Task: estimate the optB88-vdW//rev-vdW-DF2 result for the reaction Co(tmeda)(C2H4)Cl* → Co(tmeda)Cl* + C2H4* on Co(0001) (tmeda: tetramethylethylenediamine) (remark: the same calculation in rev-vdW-DF2 missed its lab check; a bond is so stretched that an adsorbate may be little more than its pieces; only an estimate, as no saddle converged).
Answer: forward activation barrier from the adsorbed reactant 0.07 eV